According to RPBE on r2SCAN geometries, the γ-line for a rigid shift of 1/2[1-10] on the (110) plane of ZrN (zirconium mononitride) (#225) (3% out-of-plane tensile strain, with work against the resulting constant stress counted in the energy) (remark: not checked against measurements) has a γus (normal relaxation only) of 764 mJ/m².